First-principles data

At the r²SCAN+rVV10 level, a top Zr atom (originally bonded to 6 F; already out on the surface, 6.4 Å from its lattice site) carrying 1 OiPr (the surface has 1 F fewer) on fluorinated m-ZrO₂(-111), F areal density 18.0 × 10¹⁴ cm⁻² (rebuilt surface, 1.33 nm² simulation cell) (remark: includes a rearrangement of the surface; the surface has many rebuilt forms, and lower ones may exist; the surface is metastable, as it has a lower form) shows a Bader atomic charge of Zr of 2.74 e, a total ligand charge by Bader partitioning of -0.42 e, an outward atomic displacement of Zr of -2.63 Å, a shortest bond distance from the Zr atom to the surface of 2.06 Å and a no. of Zr-surface bonds left of 7.